According to PBE, PbIBr in R-3 has a net magnetic moment μ of 0.0 μB/atom.
At the r2SCAN level, SrNi5As3 in Cmcm shows a formation energy from the elements of -0.6 eV atom⁻¹.